RuRhCoAl3 (#99), point defect Ge(Al) (next to 4 Rh and 4 Ru), site fraction 1/12; GGA-PBEsol; density of states within about 0.4 eV of the Fermi level 0.377 states/eV per atom
RhPd7 (#225), neutral point defect V(Rh), 32-site supercell; HSE03; density of states within about 0.4 eV of the Fermi level 1.387 states/eV per atom
CoAl3 (#136); rMS-RPBEl; density of states within about 0.4 eV of the Fermi level 0.299 states/eV per atom
Ti2W2AlC3 (#187); HSE; density of states within about 0.4 eV of the Fermi level 0.387 states/eV per atom